Computed values

Crystal	Symmetry	Functional	Result
Fe11Os5 (1 0 1)	P4/mmm	DFT (r2SCAN)	surface energy 2.8 J/m2
CaNi2Ge2	I4/mmm	DFT (r2SCAN)	density 6.15 g/cm³; energy above competing phases -43 meV/atom; cohesive energy 4.39 eV/atom; states at Fermi level 0.59 per eV per atom
PbPt2O4	P-1	DFT (r2SCAN)	energy of formation -0.9 eV/atom
Nb2WMo	Fm-3m	DFT (r2SCAN)	shear modulus 78 GPa; Young's modulus 210 GPa